{"compound": "Zn2CdMgS4", "space_group": "Pc", "method": "a fit to the RPA's screening (on r2SCAN's bands)", "screening parameter [Å⁻¹]": 1.25}
{"compound": "beta-hafnium tetrafluoride", "method": "a fit to the RPA's screening (on r2SCAN's bands)", "screening parameter [Å⁻¹]": 1.45}
{"compound": "zinc silicate phase IV", "method": "a fit to the RPA's screening (on r2SCAN's bands)", "screening parameter [Å⁻¹]": 1.39}
{"compound": "InAsO3", "space_group": "Pnma", "method": "a fit to the RPA's screening (on r2SCAN's bands)", "screening parameter [Å⁻¹]": 1.40}